## InNaGeS₄ (space group P6₃, no. 173), at 4 GPa
DFT-LDA results
mean electron mass: 0.16 m_e

## AlGaO₃ (space group Cm, no. 8), under biaxial strain of +2% in the (001) plane
GGA-PBEsol results
mean electron mass: 0.30 m_e

## Al₂Ga₂PAs₃ (space group P-4m2, no. 115), under biaxial strain of +1% in the (001) plane
DFT-LDA results
mean electron mass: 0.09 m_e

## ZrAl₂CaO₆ (space group P4/mmm, no. 123), lattice fixed to that of SrAl₂ZrO₆
SCAN results
mean electron mass: 0.65 m_e

## vacancy-ordered double perovskite cesium hexachlorotellurate, under biaxial strain of -1% in the (001) plane
GGA-PBEsol results
mean electron mass: 0.60 m_e

## Cd3ZnS4 (space group Cm), -1.2% uniaxial strain along [100]
r²SCAN results
mean electron mass: 0.17 m_e

## PbCd2S3 (space group Cc), -3.6% uniaxial strain along [010], other dimensions held
GGA-PBEsol results
mean electron mass: 0.72 m_e

## orthorhombic silver sulphate
r²SCAN results
mean electron mass: 0.47 m_e

## SnSSe, sheet, +3% biaxial strain in its plane
PBE+SOC results
mean electron mass: 0.38 m_e

## paraelectric LN, at 10 GPa
GGA-PBEsol results
mean electron mass: 0.60 m_e

## PtRbCsI₆ (space group F-43m, no. 216), under biaxial strain of -2.4% in the (111) plane, other dimensions fixed
r²SCAN results
mean electron mass: 0.34 m_e

## PbPSe3 (space group P21/c)
DFT-LDA results
remark: doubtful: the k-points may have missed a band edge, or a crossing of bands
mean electron mass: 0.73 m_e